Calculated properties

Crystal; Space group; Method; Remark; Volume per atom [Å^3/atom]
Ti3C2N; I4/mmm; PET-OMAD-S (machine-learned potential); -; 9.7
intermetallic NbNiCu2; No. 59; SevenNet-0 (machine-learned potential); doubtful: it relaxed to a cell whose proportions differ from the given one's by over 8%; 13.0
intermetallic Ba2SrGa2; No. 164; HSE06; -; 39.2
D0c AlPt3; -; HSE06; -; 14.6